Task: estimate the DFT (r2SCAN) result for AuLa₂Ni (P2₁/m, monoclinic).
Answer: R at λ = 450 nm 53 %, R at λ = 550 nm 53 %, R at λ = 633 nm 57 % and R at λ = 650 nm 57 %

Task: estimate the r²SCAN+rVV10 result for Bi₄P₆Se₁₈ (P1̄, triclinic).
Answer: P–Se nearest-neighbor distance 2.16 angstrom and Bi–Se nearest-neighbor distance 2.77 angstrom

Q: What does r²SCAN+rVV10 give for KAgCeCl6 (P-31c)?
A: The n(K 3p) per atom summed over filled states is 6.0, the centre of gravity of the occupied K 3p states with respect to the top of the valence band is -11.96 eV, the n(Ag 4d) per atom summed over filled states is 9.9, the centre of gravity of the occupied Ag 4d states with respect to the top of the valence band is -1.59 eV, the n(Ce 5d) per atom summed over filled states is 1.9 and the n(Ce 4f) per atom summed over filled states is 1.0.

Task: estimate the DFT (r2SCAN) result for AlIrMgPd (F4̄3m, cubic).
Answer: DOS at E_F 0.33 per eV per atom

Task: estimate the DFT (r2SCAN) result for Cu₂La₂Ru (C2/m, monoclinic).
Answer: resistivity–mean free path product along the worst axis 29.2 ×10⁻¹⁶ Ω m²

Q: What does DFT (r2SCAN) give for Ba₄Mg₅Y (P4/mmm, tetragonal)?
A: The site-projected magnetic moment of Y is 0.09 μ_B.

Task: estimate the DFT (r2SCAN) result for B₁₆Ni₅ (Pmma, orthorhombic).
Answer: orbital-resolved DOS at E_F for Ni 3d (eV⁻¹ per Ni atom) 0.49 and orbital-resolved DOS at E_F for B 2p (eV⁻¹ per B atom) 0.13

Task: estimate the DFT (r2SCAN) result for CuGaPt₄ (C2/m, monoclinic).
Answer: imaginary part of the interband dielectric function at 3 eV 11 and imaginary part of the interband dielectric function at 5 eV 6.3

Q: What does DFT (r2SCAN) give for N₃Sr₃Ta (P6₃/m, hexagonal)?
A: The modulus of rigidity is 21.4 GPa, the Young's modulus is 57.8 GPa, the lateral contraction ratio ν is 0.35, the theoretical density is 5.44 g/cm^3, the incompressibility K is 63.2 GPa and the Ranganathan–Ostoja-Starzewski anisotropy index is 4.0.

Q: What does DFT (r2SCAN) give for Al₂MgPt₂Sr (P3̄m1, trigonal)?
A: The modulus of rigidity is 36.2 GPa, the Young's modulus is 94.2 GPa, the lateral contraction ratio ν is 0.30, the theoretical density is 7.54 g/cm^3, the incompressibility K is 75.4 GPa and the Ranganathan–Ostoja-Starzewski anisotropy index is 0.66.

Q: What does r²SCAN+rVV10 shifted to the HSE06 gap give for Rb2Pb2BiSb (P3m1)?
A: The long-wavelength refractive index is 3.66, the high-frequency dielectric constant is 13.4, the index of refraction n for 589 nm light is 3.65, the optical birefringence (λ → ∞) is 0.679, the birefringence value (Δn) at λ = 589 nm is 1.183 and the direct absorption onset at α = 1 μm⁻¹ is 0.68 eV.

Task: estimate the DFT (r2SCAN) result for Fe₂Si₂Tb (I4/mmm, tetragonal).
Answer: resistivity–mean free path product along the worst axis 26.0 ×10⁻¹⁶ Ω m² and current spin polarization 87 %